When C<sub>10</sub>H<sub>18</sub>O<sub>10</sub>Sr [P-1, No. 2] is calculated with HSE, the calculated direct gap E<sub>g</sub>^dir is 6.53 eV and the bandgap calculated with spin–orbit coupling (SOC) is 6.45 eV.

When Sc3ZrB8 [P6/mmm] is calculated with r²SCAN, the average QTAIM atomic volume of Sc is 9.4 Å³, the average QTAIM atomic volume of Zr is 11.9 Å³ and the average QTAIM atomic volume of B is 10.2 Å³.

When ordered ZnTe<sub>0.5</sub>Se<sub>0.5</sub> [P3m1, No. 156] is calculated with HSE, the calculated bandgap energy is 1.5 eV. Measurements on ZnTe0.5Se0.5 (alloy, F-43m) find a band gap of 2.12 eV.

We ran r²SCAN on CaLaPd<sub>2</sub>P<sub>2</sub> [P6<sub>3</sub>/mmc, No. 194] and found that its reflectivity at 450 nm is 38 %, its reflectivity at 550 nm is 34 %, its reflectivity at 633 nm is 38 % and its reflectivity at 650 nm is 39 %.

We ran r²SCAN on SrMnCuAs<sub>2</sub> [I-4m2, No. 119] and found that its elastic stiffness C11 is 124 GPa, its elastic stiffness C12 is 26.7 GPa, its elastic stiffness C13 is 43.6 GPa, its elastic stiffness C33 is 71.6 GPa, its elastic stiffness C44 is 19.7 GPa and its elastic stiffness C66 is 30.7 GPa.

When quadruple perovskite LaMn<sub>3</sub>Cr<sub>4</sub>O<sub>12</sub> is calculated with r²SCAN+U, the lanthanum 5d occupation number per atom is 1.1, the band center ε_5d − E<sub>VBM</sub> of occupied La states is -3.90 eV, the lanthanum 4f occupation number per atom is 0.2, the band center ε_4f − E<sub>VBM</sub> of occupied La states is -2.68 eV, the manganese 3d occupation number per atom is 4.9 and the band center ε_3d − E<sub>VBM</sub> of occupied Mn states is -3.98 eV.

When LaNi2Au [Pmma] is calculated with r²SCAN, the formation energy per atom is -0.5 eV per atom.

When NpO<sub>2</sub>I [P2<sub>1</sub>/m, No. 11] is calculated with r²SCAN+rVV10, the abs(m<sub>spin</sub>) on Np (SOC) is 1.64 μB.

When MgZn<sub>2</sub>Cr<sub>3</sub>O<sub>8</sub> [R-3m, No. 166] is calculated with r²SCAN+U, the formation energy per atom is -2.3 eV per atom.

When RbCuFe(PO<sub>4</sub>)<sub>2</sub> [P2<sub>1</sub>/c, No. 14] is calculated with HSE, the largest unsigned sphere-projected magnetic moment among iron sites is 4.07 μB and the largest unsigned sphere-projected magnetic moment among copper sites is 0.76 μB.

We ran r²SCAN on FrNa2F3 [I4/mmm] and found that its average electron effective mass is 0.43 m_0.

We ran r²SCAN on Hf<sub>3</sub>NbRh<sub>2</sub> [P4/mmm, No. 123] and found that its unscreened plasma energy of the conduction electrons is 4.68 eV, its minimum unscreened ħω_p over polarizations is 2.52 eV, its energy of the lowest plasmon mode is 12.90 eV, its Q<sub>LSP</sub> (−ε′/ε″) at 633 nm is 0.44, its total solar absorptance of an opaque surface is 37 % and its visible light transmission (VLT) through a 10 nm film is 30 %.

We ran r²SCAN shifted to the HSE06 gap on LiAgCu<sub>2</sub>Cl<sub>4</sub> [I-42m, No. 121] and found that its n<sub>∞</sub> is 1.85, its optical dielectric constant is 3.41, its refractive index at 589 nm is 1.90, its Δn(λ → ∞) is 0.027, its birefringence at 589 nm is 0.033 and its Abbe value is 19.

We ran r²SCAN shifted to the HSE06 gap on CuPtF<sub>6</sub> [P-1, No. 2] and found that its n<sub>∞</sub> is 1.81, its optical dielectric constant is 3.26, its refractive index at 589 nm is 1.86, its Δn(λ → ∞) is 0.059, its birefringence at 589 nm is 0.070 and its Abbe value is 20.

We ran r²SCAN+rVV10 shifted to the HSE06 gap on ordered Cs<sub>2</sub>Se<sub>0.5</sub>S<sub>0.5</sub> [P4/mmm, No. 123] and found that its direct-transition absorption onset at α = 1 × 10⁴ cm⁻¹ is 3.40 eV, its calculated absorption edge offset above E<sub>g</sub> is 0.61 eV, its direct-transition absorption onset at α = 10 × 10⁴ cm⁻¹ is 3.62 eV, its direct optical absorption coefficient α at λ = 589 nm is 0.00 per μm and its photovoltaic efficiency limit of a 0.5 μm film from direct optical transitions is 1.6 %.

When Pd<sub>12</sub>Ag<sub>6</sub>Se [R-3, No. 148] is calculated with r²SCAN, the formation energy per atom is 0.0 eV per atom.

We ran r²SCAN on BaSrSn [F-43m, No. 216] and found that its formation energy per atom is -0.7 eV per atom.

We ran r²SCAN+rVV10 on C14H12CuN4O4 [P21/c] and found that its elastic stiffness C44 is 7.2 GPa, its elastic stiffness C55 is 35.5 GPa, its elastic stiffness C66 is 3.8 GPa, its elastic stiffness C15 is -35.9 GPa, its elastic stiffness C25 is 7.0 GPa and its elastic stiffness C35 is -21.1 GPa.

We ran r²SCAN on Ca2Pt2Si [Fdd2] and found that its absorption cross section per unit volume of a small sphere in water from 400 to 700 nm is 24 μm²/μm³ and its absorption cross section per unit volume of a small sphere in water from 700 to 1350 nm is 5.2 μm²/μm³.

We ran r²SCAN on BaPr<sub>2</sub>ZnO<sub>5</sub> [I4/mcm, No. 140] and found that its average QTAIM atomic volume of Ba is 22.9 Å³, its average QTAIM atomic volume of Pr is 16.4 Å³, its average QTAIM atomic volume of Zn is 10.6 Å³ and its average QTAIM atomic volume of O is 13.8 Å³.

When Pd<sub>4</sub>Pt<sub>2</sub>Au<sub>3</sub> [C2/m, No. 12] is calculated with r²SCAN, the colour parameter L* is 85, the a* coordinate in CIELAB color space is 1, the colour coordinate b* is 5 and the C* (CIELAB color) is 5.

We ran r²SCAN+rVV10 on CaAcAsTe [R3m, No. 160] and found that its valence-band separation E<sub>v1</sub> − E<sub>v2</sub> is 0.00 eV.

We ran r²SCAN on HfTiRuRh [P4mm] and found that its volume is 16 Å³ per atom.

When Ba<sub>2</sub>SrAl<sub>2</sub>Ge<sub>2</sub> [Immm, No. 71] is calculated with r²SCAN, the DOS(E<sub>F</sub>) is 0.31 per eV per atom.

When NbIrCuAl [F-43m, No. 216] is calculated with r²SCAN, the elastic stiffness C11 is 225 GPa, the elastic stiffness C12 is 207 GPa and the elastic stiffness C44 is 90.7 GPa.

We ran r²SCAN on RaSrPdF<sub>6</sub> [Aea2, No. 41] and found that its b-axis hole effective mass is 14 m_0 and its m*<sub>h</sub>,a is 14 m_0.

When SrBiPuO<sub>6</sub> [P-31c, No. 163] is calculated with r²SCAN+U, the abs(m<sub>spin</sub>) on Pu (SOC) is 1.16 μB.

When CaIrSn [P4/nmm, No. 129] is calculated with r²SCAN+rVV10, the V<sub>zz</sub>(Ca) is -0.80 ×10²¹ V/m², the (V<sub>xx</sub> − V<sub>yy</sub>)/V<sub>zz</sub> at the Ca site is 0.00, the magnitude of the Ca quadrupole coupling constant is 0.793 MHz, the highest Ca NQR frequency is 0.170 MHz, the V<sub>zz</sub>(Sn) is -4.05 ×10²¹ V/m² and the (V<sub>xx</sub> − V<sub>yy</sub>)/V<sub>zz</sub> at the Sn site is 0.00.

When SrMg5Zn3 [Cmcm] is calculated with r²SCAN, the spectral width of the indefinite-permittivity range is 0.00 eV and the average interband dielectric loss factor ε″ over the 800–2500 nm band is 52.

When K<sub>2</sub>NpSnBr<sub>8</sub> [P2/m, No. 10] is calculated with r²SCAN+U, the Np–Br nearest-neighbor distance is 2.76 Å, the Sn–Br nearest-neighbor distance is 2.85 Å and the K–Br nearest-neighbor distance is 3.15 Å.

We ran r²SCAN+rVV10 on 1T-MoS2 [P-3m1] and found that its real part ε<sub>1</sub> of the complex permittivity for 633 nm light is -0.49 and its Im(ε) at 633 nm is 7.2.

When CsNaThO<sub>3</sub> [P2<sub>1</sub>/m, No. 11] is calculated with r²SCAN shifted to the HSE06 gap, the n<sub>∞</sub> is 1.76, the optical dielectric constant is 3.09, the refractive index at 589 nm is 1.79, the Δn(λ → ∞) is 0.070, the birefringence at 589 nm is 0.074 and the Abbe value is 36.